r²SCAN+rVV10 predicts that Tl₂BiSbS₄ (space group Imma) has a D(E_F) of 0.008 per eV per atom.

r2SCAN gives Hf₇Pt₃ (space group P6₃mc) a Hf–Pt nearest-neighbor distance of 2.67 Å.